First-principles data

Calculations on Hf on Al's site next to Zn on Al's site in wurtzite AlN (P63mc) (charge 0, atom: N with 2 Al at 1.86 Å, 1 Hf at 2.00 Å and 1 Zn at 2.06 Å, 2.0 Å from the defect) with r2SCAN yield a ground-state Bader charge of N of -2.03 e and a Δq_Bader(N) relative to the pristine bulk of 0.38 e.